First-principles data

Compound	Symmetry	experimental value	Theory	Remark	Formation energy [eV per atom]
Y2Pb	P4/nmm	-	rMS-RPBEl	-	-0.56
tetragonal BaPbHfNbO6	#129	-	r2SCAN	-	-2.96
Hf2Zr2RuRh3	Cm	-	PBEsol	-	-0.77
rhombohedral CdTlSbS	#160	-	MACE-MPA-0 (machine-learned potential)	-	-0.16
ZrTiSi	P4/nmm	-	r2SCAN+rVV10	doubtful: it includes the strain energy of another functional's geometry	-0.47
CoCu2Ti4	R-3m	-	r2SCAN	-	0.09
cubic Ru7Co	#225	-	mBEEF	doubtful: it includes the strain energy of another functional's geometry	0.18
Ru2CoAl3	P4/mmm	-	RPA@PBEsol	doubtful: it includes the strain energy of another functional's geometry	-0.59
SiS2	P6322	SiS2 (Ibam): formation enthalpy -250.6 kJ/mol (298 K)	rVV10	-	-0.44
rhombohedral LiNbN2	#166	-	HSE06	-	-0.80
RbCuScF6	P312	-	rSCAN	doubtful: it includes the strain energy of another functional's geometry	-3.13
rhombohedral lead zirconate	#167	-	r2SCAN	-	-2.75
C8H6CrSe4	P-1	-	rVV10	-	0.38
monoclinic Si2PN3	#4	-	MACE-MPA-0 (machine-learned potential)	-	-0.12
orthorhombic InB3N2P2	#25	-	rev-vdW-DF2	-	0.04
rhombohedral Mg2Pb5Se2Te5	#160	-	PBEsol	-	-0.38
orthorhombic PbGa2Se2Te2	#66	-	PBEsol	-	-0.42
rhombohedral HgZn4Te5	#160	-	PBEsol	-	-0.33
tetragonal MnPt9Au2	#123	-	BEEF-vdW	-	-0.09
hexagonal CaCuAs	#194	-	PET-MAD-S 1.6 (machine-learned potential)	-	-0.96
CoRu	P-3m1	-	PBEsol	-	0.34
monoclinic Ba3HfZr2P6	#12	-	PBEsol	-	-1.19
Sn4TiSe8Te2	P3m1	-	rev-vdW-DF2	-	-0.41
TiRuP2O8	Amm2	-	r2SCAN	-	-1.59